AlInSe2 (#8) by HSE06+D3(BJ) (remark: doubtful: it includes the strain energy of another functional's geometry) → energy of mixing from InSe and AlSe in the R3m structure -15.25 meV/atom